Simulation summary

Task: estimate the HSE06 result for Rb2AgIrCl6 in Fm-3m.
Answer: computed lowest direct bandgap 2.20 eV, computed energy gap including spin-orbit interaction 2.05 eV and computed spin-orbit-corrected direct band-gap energy 2.05 eV

Q: What does HSE06 give for Rb3Ce2TbS6 in C2/m (remark: 4f levels left out)?
A: The computed lowest direct bandgap is 2.96 eV.